Calculated properties

We ran ωB97M-V//PBE0-D3(BJ) on the gas-phase reaction NbH(NMe2)4 → Nb(NMe2)3 + HNMe2 (remark: not checked against measurements; the saddle lies below the separated products; the products need a change of spin) and found that its ΔH^‡(298 K), single step is 152.1 kJ mol⁻¹, its Δ‡G (one step, 298 K, 1 bar) is 153 kJ mol⁻¹, its Δ‡G (one step, 500 K, 1 bar) is 154 kJ mol⁻¹ and its Δ‡G (one step, 700 K, 1 bar) is 156 kJ mol⁻¹.